First-principles data

LaPtGa6 in #123 by DFT-r2SCAN => plasma energy ħω_p 4.68 eV, RMS Fermi velocity 7.61 ×10⁵ m/s, ρλ 18.1 ×10⁻¹⁶ Ω m², lowest Drude plasma frequency 3.64 eV, largest principal plasma frequency 5.13 eV, product of resistivity and electron mean free path along the most favourable axis 15.5 ×10⁻¹⁶ Ω m²
Sc2Ga3Al in P63/mmc by DFT-r2SCAN => imaginary part of the dielectric constant due to interband transitions at 0.5 eV 47, imaginary part of the dielectric constant due to interband transitions at 0.75 eV 35, imaginary part of the dielectric constant due to interband transitions at 1 eV 32, imaginary part of the dielectric constant due to interband transitions at 1.25 eV 25, imaginary part of the dielectric constant due to interband transitions at 1.5 eV 23, imaginary part of the dielectric constant due to interband transitions at 2 eV 27
Zr2Pd3Pt4 in C2/m by DFT-r2SCAN => mean net atomic charge of Zr from Bader analysis 1.90 e, mean net atomic charge of Pd from Bader analysis -0.33 e, mean net atomic charge of Pt from Bader analysis -0.70 e
YGa3Si in #12 by DFT-r2SCAN => atomic volume 19.4 Å^3/atom